DFT results

| crystal | symmetry | system | functional | shortest La–La distance [Å] |
|---|---|---|---|---|
| La2Se12Ti13 | P1 | dopant pair: middle | r2SCAN | 3.842 |